DFT results

## CoNi2Pd (R-3m)
hybrid DFT (HSE06) results
remark: doubtful: the cells may be in different spin or electronic states, so their differences needn't come from the stated change
density of states within about 0.2 eV of the Fermi level: 0.346 states/eV per atom
spin polarisation near the Fermi level: -30.65 %
largest spin moment on one atom: 2.039 μB

## TlGa$_{3}$Al$_{2}$N$_{6}$ (No. 156)
DFT (PBEsol) results
shear modulus (Hill average): 89.07 GPa
Young's modulus (Hill average): 228.1 GPa
elastic constant C11: 298.5 GPa
elastic constant C12: 114.2 GPa
elastic constant C13: 94.75 GPa
elastic constant C33: 355.1 GPa